formula  case  method  remark  ¹⁷O quadrupolar coupling constant C_Q [MHz]
low-density a-InGaZnO$_{4}$ model with ρ = 4.75 g·cm⁻³  O atom (bonded to 1 In, 1 Ga and 1 Zn; to 2 In, 1 Ga and 1 Zn without the defect; 3.86 Å from the defect) at an O vacancy holding two H (charge +2; as one H on metal and a hydroxyl; the missing O was bonded to 2 In and 1 Zn; nearest metals In at 2.0 Å, Zn at 2.5 Å, Zn at 2.8 Å, Zn at 3.7 Å and Ga at 4.0 Å)  HSE06 on r2SCAN geometries  such values missed their lab check; a learned potential made the glass; includes a lasting rearrangement of the glass  5.10